First-principles data

With DFT-PBEsol, we obtain for copper at the Σ9 (221)[1-10] symmetric tilt grain boundary in fcc rhodium (solute coverage of one atom per 0.87 nm²) (remark: the same calculation in r2SCAN missed its lab check) an E_seg at the most favorable segregation site, relative to a substitutional site in bulk Rh (negative if bound) of -0.13 eV.